Calculated properties

Task: estimate the optB88-vdW//rev-vdW-DF2 result for WOI3 adsorbed on W(110) (remark: the same calculation in rev-vdW-DF2 missed its lab check; some starts fell apart, so it may be short-lived).
Answer: ΔE_ads (negative for stable adsorption) -5.99 eV and formation energy relative to W(s), HI(g), H2O(g) and H2(g) -6.77 eV

Task: estimate the HSE06-D3//r2SCAN+rVV10 result for HCl adsorbed on α-quartz SiO2(0001) with 9.7 geminal silanols per nm² (coverage 0.70 per nm², intact) (remark: the same calculation in r2SCAN+rVV10 missed its lab check).
Answer: binding energy to the surface (negative if bound) -0.33 eV